bare Cu(111), reaction [C8H17S]* + RuO4 → [C8H17S]ORuO3* at a full inhibitor layer of 1-octanethiol (bound by OctSH → C8H17S* + ½ H2; 6.1 per nm²), 1.48 nm² cell by r2SCAN+rVV10 (remark: not checked against measurements) -> ΔE_rxn (separated reactants → adsorbed products) -0.96 eV